Relaxed structures from a DFT study of interstitial O near the interface of HfO2/SiO2 on Si(001)

They can include metastable forms and reference structures, such as a clean host or a free molecule. Learned potentials proposed many of the starting structures, and made any amorphous part.

A periodic cell (H8Hf66O261Si244, charge -1, net moment 1 μB), relaxed in HSE06:
579
Lattice="10.8885 10.8885 0 -10.8885 10.8885 0 1.0762 -0.3654 37.9438" pbc="T T T"
O -2.562 8.108 0.221
O -8.028 13.611 0.169
O 2.86 13.61 0.169
O -2.564 18.997 0.22
Si -1.419 9.26 0.264
Si -6.851 14.735 0.291
Si 4.037 14.734 0.292
Si -1.419 20.148 0.263
Si 1.603 1.724 0.427
Si 2.011 7.047 0.371
Si -6.778 9.384 0.424
Si 4.11 9.385 0.427
Si 1.601 12.611 0.426
Si 2.01 17.934 0.369
Si -3.681 6.968 0.499
Si -3.682 17.857 0.498
Si -1.706 3.568 0.621
Si -3.377 12.679 0.579
Si 7.511 12.678 0.58
Si -1.706 14.457 0.62
Si 0.25 8.142 1.544
Si 0.25 19.03 1.543
Si -8.053 10.937 1.621
Si 2.834 10.937 1.623
Si 3.031 5.458 1.716
Si -5.249 8.19 1.746
Si 5.639 8.189 1.746
Si -2.4 10.899 1.713
Si 8.489 10.898 1.714
Si -5.211 13.665 1.66
Si 5.677 13.665 1.662
Si 3.03 16.345 1.716
Si -2.574 5.38 1.802
Si -2.574 16.269 1.8
Si 0.106 2.758 1.858
Si 0.105 13.646 1.858
Si -1.096 6.79 2.991
Si -9.356 9.529 2.992
Si 1.532 9.528 2.994
Si -3.85 9.568 3.042
Si 7.038 9.567 3.043
Si -6.612 12.263 2.975
Si 4.276 12.262 2.977
Si -1.097 17.678 2.99
Si 1.564 4.157 3.064
Si -6.544 6.798 3.121
Si 4.344 6.797 3.122
Si 1.564 15.044 3.064
Si -1.101 1.288 3.189
Si -3.96 4.104 3.157
Si -1.102 12.176 3.189
Si -3.961 14.993 3.155
Si -2.536 2.704 4.43
Si 0.217 5.486 4.434
Si -7.973 8.188 4.377
Si -2.479 8.161 4.362
Si 2.914 8.187 4.379
Si -5.254 10.913 4.376
Si 5.634 10.911 4.378
Si -7.956 13.625 4.37
Si -2.538 13.592 4.429
Si 2.931 13.624 4.371
Si 0.215 16.373 4.433
Si -2.48 19.048 4.361
Si -5.243 5.465 4.529
Si -10.627 10.831 4.487
Si 0.26 10.831 4.488
Si -5.244 16.352 4.529
Si -6.6 9.542 5.748
Si -1.153 4.089 5.762
Si 4.253 4.078 5.793
Si -3.828 6.833 5.792
Si 1.57 6.842 5.771
Si -1.15 9.493 5.785
Si 4.287 9.539 5.75
Si -3.905 12.249 5.77
Si 6.984 12.249 5.769
Si -9.279 12.257 5.775
Si 1.608 12.256 5.776
Si -1.155 14.976 5.761
Si 4.253 14.967 5.792
Si -3.829 17.72 5.792
Si 1.57 17.732 5.767
Si -1.149 20.381 5.782
Si 0.217 2.725 7.117
Si -2.493 5.447 7.15
Si 2.912 5.469 7.124
Si -5.225 8.191 7.122
Si 5.663 8.186 7.123
Si -7.933 10.905 7.145
Si -2.524 10.883 7.1
Si 2.953 10.903 7.147
Si 8.366 10.881 7.097
Si -5.25 13.614 7.128
Si 0.213 13.612 7.117
Si 5.64 13.616 7.125
Si -2.496 16.332 7.15
Si 2.91 16.359 7.119
Si 0.209 19.044 7.15
Si 0.208 8.155 7.154
Si -1.169 1.358 8.454
Si -3.887 4.081 8.479
Si 1.562 4.112 8.476
Si -6.593 6.81 8.47
Si -1.144 6.804 8.523
Si 4.296 6.807 8.476
Si -9.314 9.528 8.478
Si -3.86 9.546 8.486
Si 1.572 9.527 8.484
Si 7.03 9.543 8.482
Si -1.172 12.247 8.46
Si -6.574 12.265 8.511
Si 4.315 12.266 8.505
Si -3.889 14.967 8.483
Si 1.558 15.003 8.468
Si -1.144 17.692 8.515
Si 2.953 2.783 9.824
Si -5.239 5.448 9.837
Si 5.647 5.441 9.846
Si -7.935 8.181 9.837
Si 2.954 8.179 9.842
Si 0.168 10.866 9.812
Si 5.697 10.91 9.844
Si 11.061 10.866 9.805
Si -2.541 13.592 9.839
Si 8.352 13.593 9.831
Si 2.951 13.675 9.811
Si 0.21 5.439 9.869
Si -2.522 8.177 9.861
Si 8.368 8.171 9.855
Si -5.194 10.91 9.855
Si 0.207 16.329 9.864
Si 1.561 12.271 11.046
Si 1.56 1.376 11.054
Si -1.202 4.079 11.175
Si -3.903 6.817 11.198
Si 1.586 6.817 11.199
Si 6.991 6.812 11.197
Si -6.532 9.529 11.179
Si -1.182 9.535 11.248
Si 4.359 9.536 11.174
Si 9.71 9.534 11.234
Si -1.205 14.974 11.176
Si 4.312 14.999 11.238
Si 1.583 17.71 11.19
Si 4.314 4.103 11.258
Si -3.863 12.244 11.272
Si 7.029 12.245 11.257
Si 0.173 2.65 12.415
Si -7.922 10.968 12.378
Si 2.972 10.982 12.369
Si 0.175 13.545 12.406
Si -2.553 5.461 12.544
Si 2.961 5.515 12.592
Si -5.208 8.177 12.617
Si 0.222 8.169 12.559
Si 5.687 8.181 12.603
Si -5.213 13.614 12.644
Si 5.675 13.624 12.614
Si -2.555 16.346 12.557
Si 2.963 16.411 12.574
Si 0.217 19.058 12.552
Si -2.56 10.844 12.681
Si 8.337 10.845 12.66
Si 1.531 4.035 13.692
Si -9.226 9.602 13.716
Si 1.674 9.613 13.706
Si 1.532 14.941 13.674
Si -1.157 6.803 13.901
Si -6.613 12.193 13.907
Si -1.103 12.215 13.895
Si 4.283 12.22 13.89
Si 9.776 12.206 13.899
Si -1.161 17.704 13.904
Si -6.648 6.923 14.026
Si 4.255 6.931 14.019
Si -3.882 15.009 14.013
Si 6.997 15.015 13.983
Si -3.882 9.47 14.137
Si 7.018 9.479 14.112
Si 0.027 5.155 15.045
Si 2.633 13.432 15.037
Si 0.046 16.07 15.038
Si 0.549 0.179 15.132
Si 2.62 2.506 15.05
Si -2.204 2.952 15.149
Si 0.573 11.093 15.118
Si -7.621 8.777 15.198
Si 3.316 8.817 15.164
Si -5.794 10.394 15.211
Si 5.127 10.428 15.176
Si -2.162 13.851 15.168
Si -5.057 5.756 15.289
Si 5.843 5.773 15.294
Si -2.648 7.818 15.439
Si 8.239 7.844 15.44
O 1.572 12.306 15.547
O 1.553 1.385 15.569
O -1.076 4.057 15.615
O -1.046 14.971 15.628
O -3.842 6.751 15.713
O 7.056 6.768 15.733
H 0.813 5.773 16.132
H 0.833 16.69 16.125
O 3.054 3.297 16.395
O 3.045 14.239 16.381
O 0.34 10.286 16.519
O -2.697 13.08 16.502
O 8.072 13.074 16.453
O 0.301 21.131 16.526
O 2.584 8.763 16.65
H -5.517 10.826 16.61
H 5.397 10.844 16.581
O 5.098 5.426 16.697
O 5.109 16.291 16.701
O 2.479 19.549 16.66
O -1.979 8.028 16.923
O -1.986 18.989 16.924
Si 1.318 9.388 17.473
Si 1.272 20.259 17.511
O -4.397 14.476 17.823
Si 2.586 3.366 17.946
Si 2.592 14.282 17.936
O 6.468 14.474 17.918
O -0.823 5.841 17.954
O 0.403 8.178 17.985
Si -3.019 13.642 17.989
Si 7.818 13.587 17.973
O -0.842 16.826 17.965
O 1.069 3.955 18.059
Si 5.312 4.657 18.096
Si -1.026 7.44 18.115
O 1.077 14.891 18.07
Si 5.309 15.572 18.129
Si -1.113 18.408 18.177
O 0.322 19.15 18.197
O -1.672 3.405 18.39
O 2.676 12.785 18.514
O -1.654 14.4 18.458
O 3.836 4.19 18.602
Si -0.404 4.417 18.632
O -8.238 12.78 18.572
O 3.824 15.107 18.62
Si -0.379 15.413 18.633
O -8.947 10.273 18.665
O 1.905 10.27 18.698
O 7.396 12.374 18.928
O -3.437 12.478 18.993
O 5.94 5.574 19.27
O -4.979 5.653 19.273
Si -8.867 11.649 19.522
Si 2.071 11.671 19.504
O -1.668 7.711 19.598
O -1.9 18.644 19.6
O 0.517 1.254 19.895
O -4.187 10.136 19.912
O 0.601 12.236 19.903
O 6.606 10.083 19.975
O -0.27 4.541 20.213
Si 7.472 11.446 20.24
Si -3.316 11.467 20.237
O -0.181 15.659 20.203
O -1.716 11.207 20.374
O 9.068 11.164 20.421
O 0.595 7.038 20.476
Si -4.468 5.356 20.788
O 2.953 11.505 20.839
Si -4.519 16.106 20.793
O -8.004 11.463 20.859
O -3.066 4.621 21.012
Si -0.839 7.598 21.019
Si -0.487 11.975 21.041
Si -0.557 1.03 21.058
O -3.08 15.448 21.075
Si -1.722 18.902 21.199
Hf 5.95 8.819 21.318
Hf -4.946 8.989 21.311
O -4.426 6.885 21.404
O -5.634 15.104 21.429
O 6.356 6.69 21.486
O 5.327 15.248 21.487
O 7.013 12.11 21.629
O -0.544 19.842 21.562
O 3.187 5.791 21.683
O -3.789 12.063 21.652
O 3.215 16.718 21.685
O 4.093 8.251 21.848
Hf -1.186 15.398 21.821
O -0.913 2.397 21.92
Hf -1.241 4.447 21.878
O -0.782 8.922 21.892
O -0.858 13.348 21.889
O -6.723 8.282 22.028
O 7.828 8.588 22.027
O -1.582 6.569 22.11
O -1.604 17.491 22.053
O 1.541 18.65 22.143
O 2.885 3.147 22.169
Si 3.865 4.409 22.195
O 1.509 7.793 22.243
O 2.915 14.088 22.151
Si 3.904 15.347 22.196
O 0.134 11.198 22.319
O 10.953 11.155 22.343
Si 2.973 7.222 22.382
Si 2.988 18.131 22.423
O -3.556 9.031 22.592
O 5.353 10.289 22.588
O -5.834 10.538 22.586
Hf -7.683 11.907 22.757
Hf 3.15 11.958 22.756
O 0.443 4.841 23.113
O 0.387 15.718 23.148
Hf 0.642 20.145 23.136
Hf 0.611 9.328 23.235
Hf -3.38 7.106 23.285
O -8.394 10.002 23.339
O 2.56 10.016 23.304
Hf -3.332 17.554 23.322
Hf -4.336 11.702 23.526
Hf 6.568 11.741 23.542
O -5.96 12.914 23.64
O 4.892 12.853 23.598
O 1.579 1.816 23.679
O 1.586 12.765 23.672
O 3.821 4.647 23.846
O 3.867 15.547 23.848
O -4.43 15.931 23.833
Hf -0.461 1.556 23.946
O -4.235 5.265 23.859
Hf -0.465 12.497 23.931
O -2.045 15.77 23.932
O -1.865 4.605 24.017
O 3.314 7.253 24.048
O 5.844 7.633 24.02
O 8.37 12.816 24.012
O -2.483 12.904 23.998
Hf 1.836 3.814 24.148
Hf 4.398 9.233 24.149
O 3.271 18.122 24.089
O -5.113 7.677 24.237
Hf -6.519 9.25 24.151
Hf 1.866 14.759 24.169
Hf -0.49 5.995 24.725
O 0.536 7.849 24.707
Hf -0.479 16.925 24.743
O 0.536 18.719 24.671
O -2.156 7.417 24.831
O 10.619 10.626 24.751
O -0.251 10.68 24.751
O -2.188 18.338 24.787
O 6.207 10.15 24.895
O -4.737 10.179 24.903
Hf 5.019 5.945 24.989
Hf -3.41 14.502 25.001
Hf 7.526 14.534 24.986
Hf 5.081 16.825 25.017
O 3.717 11.237 25.095
O -7.203 11.254 25.097
O 0.148 3.053 25.264
O 0.12 13.978 25.252
O 1.351 5.489 25.463
O -4.291 12.561 25.547
O 1.358 16.376 25.474
O 6.561 12.554 25.559
Hf -6.349 13.097 25.713
Hf 4.549 13.098 25.73
O 2.719 3.021 25.898
O 2.713 13.918 25.88
O -5.308 14.921 25.938
O 5.602 14.917 25.867
Hf 2.113 7.322 26.013
O 3.676 8.788 26.042
Hf 2.139 18.221 26.011
O -7.228 8.807 26.054
O 6.668 6.303 26.339
O -4.204 6.3 26.432
O 3.733 6.042 26.511
O -2.284 9.778 26.517
O 8.597 9.771 26.532
O 3.75 16.938 26.524
O -1.104 6.003 26.634
O -1.124 16.899 26.616
Hf -4.074 10.666 26.748
Hf -2.588 7.578 26.825
Hf 8.281 7.595 26.789
Hf 10.514 10.445 26.793
Hf -0.377 10.457 26.81
Hf 6.819 10.665 26.751
O 1.44 0.788 26.887
O -2.919 3.753 26.913
O 1.259 9.148 26.895
Hf -7.879 10.499 26.932
Hf 3.011 10.488 26.929
O 1.455 11.689 26.875
O -2.913 14.657 26.902
O 1.253 20.021 26.893
O 9.92 12.36 27.047
Hf 0.938 2.728 27.147
O -0.958 12.375 27.054
Hf 0.933 13.627 27.152
O -6.184 11.786 27.367
O 4.685 11.791 27.375
O 6.488 8.843 27.575
O -4.385 8.852 27.591
Hf -4.364 4.926 27.925
Hf -4.396 15.815 27.885
O -0.934 18.825 28.041
O 1.914 6.907 28.076
O -0.925 7.943 28.059
O 1.927 17.798 28.083
O -0.503 3.914 28.217
O -3.626 12.03 28.198
O 7.259 12.025 28.203
O -0.508 14.821 28.209
O 2.234 3.795 28.33
O 2.245 14.681 28.322
Hf -2.029 13.408 28.38
Hf 8.866 13.396 28.378
O 4.917 14.555 28.43
Hf 3.363 5.482 28.49
O -5.989 14.573 28.47
Hf 3.371 16.378 28.487
O -2.846 6.159 28.601
O -2.883 17.067 28.551
Hf -0.914 5.858 28.758
Hf -0.949 16.764 28.752
O -5.683 6.4 28.887
O 5.2 6.409 28.853
O -8.128 9.726 28.892
O 2.766 9.725 28.891
O -0.282 10.348 28.882
O 10.602 10.337 28.884
Hf 0.823 8.525 28.987
Hf 0.819 19.411 28.98
Hf -5.302 12.768 29.202
Hf 5.593 12.769 29.205
O 0.916 1.876 29.39
Hf -5.132 8.347 29.402
Hf 5.76 8.342 29.396
O 0.913 12.773 29.378
O -3.603 14.366 29.413
O 7.291 14.351 29.428
O -5.497 10.5 29.681
O 5.397 10.495 29.674
O -7.169 12.406 29.91
O 3.725 12.409 29.916
O 0.186 6.944 30.135
O 0.162 17.835 30.126
Hf 2.351 2.982 30.209
Hf 2.352 13.872 30.207
O -1.633 12.774 30.274
O 9.257 12.763 30.278
O 2.886 5.12 30.383
O -3.521 8.23 30.389
O 7.369 8.223 30.389
O 2.892 15.995 30.383
Hf -7.296 10.378 30.539
Hf 3.603 10.379 30.537
Hf -0.006 11.393 30.591
Hf 10.881 11.383 30.588
O -1.342 4.64 30.784
O -1.357 15.539 30.779
O -6.483 8.495 30.916
O 4.41 8.492 30.912
O 0.891 9.373 30.894
O 0.9 20.254 30.893
O -5.038 13.383 31.253
O 5.85 13.387 31.257
Hf -2.972 14.134 31.396
Hf 7.927 14.13 31.404
O 1.942 0.847 31.625
O 1.938 11.742 31.621
O 1.071 3.694 31.687
O 1.061 14.583 31.674
Si -0.3 4.495 31.995
Si -3.176 8.42 31.95
Si 7.711 8.418 31.951
Si -0.308 15.387 31.985
O 3.515 3.4 32.069
O -3.81 4.925 32.105
Hf 0.271 7.867 32.14
O 3.506 14.282 32.077
O -3.817 15.815 32.103
Hf 0.269 18.757 32.138
O -1.717 7.858 32.206
O -1.72 18.745 32.209
O 2.4 7.222 32.271
O -3.421 9.963 32.338
O 7.464 9.961 32.338
O -1.01 11.005 32.292
O 9.879 10.993 32.295
O 2.398 18.108 32.268
Hf 2.519 5.196 32.46
Si -6.061 13.49 32.52
Si 4.825 13.49 32.521
Hf 2.513 16.082 32.457
O 0.354 5.817 32.634
O 0.352 16.706 32.626
O -7.675 9.846 32.725
O 3.21 9.847 32.716
O -3.074 12.611 32.65
O 7.817 12.605 32.654
O -4.374 7.597 32.773
O 6.511 7.598 32.774
Si 8.412 11.144 32.939
Si -2.478 11.15 32.937
O -6.645 12.018 32.903
O 4.244 12.015 32.9
O 4.735 5.962 32.961
Hf -6.83 7.959 32.964
Hf 4.06 7.963 32.964
Si -8.15 11.366 33.011
Si 2.736 11.368 33.006
O 4.739 16.849 32.96
O -1.096 3.589 33.114
Si -4.503 5.947 33.106
Si 6.382 5.948 33.107
O -1.099 14.482 33.108
O 0.297 8.713 33.941
O -5.462 14.197 33.863
O 5.426 14.195 33.864
O 0.298 19.598 33.94
O 1.919 0.784 34.332
O 1.918 11.672 34.328
O 2.446 5.216 34.427
O 2.442 16.102 34.424
O -3.698 5.846 34.523
O -3.699 16.734 34.523
O -2.624 10.964 34.562
O 8.264 10.959 34.564
Si -0.895 3.436 34.766
O 3.424 7.632 34.829
Si -0.896 14.327 34.759
O 3.421 18.517 34.828
O 0.627 2.883 35.124
O 0.625 13.771 35.118
O -1.259 4.903 35.323
O -1.623 7.455 35.266
O -2.085 13.394 35.288
O 8.804 13.39 35.292
O -1.258 15.794 35.319
O -1.625 18.345 35.266
O 3.488 2.525 35.36
Si 2.452 6.467 35.441
Si -0.13 8.133 35.37
O 3.487 13.412 35.359
Si -5.778 13.677 35.386
Si 5.11 13.675 35.387
Si 2.45 17.353 35.44
Si -0.13 19.021 35.369
Si 1.958 1.946 35.467
Si -2.405 6.057 35.49
O -4.684 12.462 35.535
O 6.204 12.46 35.535
Si 1.957 12.835 35.464
Si -2.405 16.946 35.489
Si -3.073 12.135 35.573
Si 7.815 12.131 35.575
O 0.947 6.99 35.743
O 0.945 17.876 35.744
O -0.085 9.213 36.617
O -5.455 14.678 36.635
O 5.434 14.676 36.636
O -0.085 20.1 36.616
O 1.875 1.245 36.926
O 2.875 5.901 36.909
O 1.873 12.135 36.924
O 2.874 16.787 36.907
O -3.032 6.001 36.988
O -3.032 16.889 36.987
O -2.743 11.675 37.078
O 8.144 11.672 37.08
H -0.148 3.631 37.239
H -5.057 9.591 37.158
H 5.832 9.593 37.16
H -0.147 14.519 37.237
O -6.788 7.889 37.902
O 4.101 7.891 37.903
